Computed values

HCHO/Ir(111) with 1.9 EtCp nm⁻² preadsorbed, surface cell area 1.61 nm² by RPBE//rev-vdW-DF2 (remark: the same calculation in rev-vdW-DF2 missed its lab check on clean surfaces; an adsorbed state may be short-lived; the clean surface's cell may differ in width) => change in adsorption energy relative to the clean surface (positive = weaker binding) 0.25 eV
chd adsorbed on Rh(111) precovered with 2.5 Me-amd per nm², 1.57 nm² cell, Me-amd: N,N'-dimethylacetamidinate, chd: 1,3-cyclohexadiene by optB88-vdW//rev-vdW-DF2 (remark: the same calculation in rev-vdW-DF2 missed its lab check on clean surfaces; the clean surface's cell may differ in width) => change in adsorption energy relative to the clean surface (positive = weaker binding) 0.64 eV